DFT results

crystal  space group  method  remark  E above hull [meV per atom]
Am(IO3)3  P2_1/c  r²SCAN  One structure of this formula that might lie lower, AmI3O9 (a second form in space group P2_1/c, with 52 atoms in its primitive cell), went uncalculated, so the energy above the hull may be too low  0.0